perovskite CaTiO3:Bi,Li (1 Bi_Ca + 1 Li_Ca per 8 f.u.), lowest arrangement found, stress-free, space group Pm; DFT (PBEsol) (remark: not checked against measurements); minimum Γ-point optical phonon wavenumber (40-atom cell, without LO/TO splitting): 61 cm-1; ω_max(Γ) (optical modes, 40-atom cell, no LO-TO splitting): 797 cm-1
rutile-structured TiO2 with Ti-site co-substitution of 1 Pb and 2 Ta per 16-f.u. supercell, lowest arrangement found, stress-free, space group P1; DFT (PBEsol) (remark: not checked against measurements; the rutile cell can't hold a distortion that may lower it); minimum Γ-point optical phonon wavenumber (48-atom cell, without LO/TO splitting): 38 cm-1; ω_max(Γ) (optical modes, 48-atom cell, no LO-TO splitting): 830 cm-1
perovskite SrTiO3:Ca,Zr (6 Ca_Sr + 6 Zr_Ti per 8 f.u.), one quasi-random cell, stress-free, space group P1; DFT (PBEsol) (remark: not checked against measurements); minimum Γ-point optical phonon wavenumber (40-atom cell, without LO/TO splitting): 62 cm-1; ω_max(Γ) (optical modes, 40-atom cell, no LO-TO splitting): 780 cm-1
rutile-structured TiO2 with Ti-site co-substitution of 1 La and 1 V per 16-f.u. supercell, lowest arrangement found, stress-free, space group P1; DFT (PBEsol) (remark: not checked against measurements; the rutile cell is partly reconstructed; the rutile cell can't hold a distortion that may lower it); minimum Γ-point optical phonon wavenumber (48-atom cell, without LO/TO splitting): 55 cm-1; ω_max(Γ) (optical modes, 48-atom cell, no LO-TO splitting): 847 cm-1